In2Te3 [P-3m1, #164] was studied in r2SCAN+rVV10, where its D_calc equals 6.46 g/cc, its energy relative to competing phases equals 63 meV/atom, its energy of cohesion equals 2.92 eV/atom and its electronic DOS g(EF) equals 0.37 per eV per atom. In experiments on In2Te3 (F-43m), the cohesive energy is 2.72 eV per atom (heats of formation). In experiments on In2Te3 (fcc, F-43m), the density is 5.78 g/cm³. Within r2SCAN+rVV10, ordered In0.75Ga0.25Sb [I-42m, #121] is found to have a D_calc of 5.67 g/cc, an energy relative to competing phases of 5 meV/atom and an energy of cohesion of 2.97 eV/atom.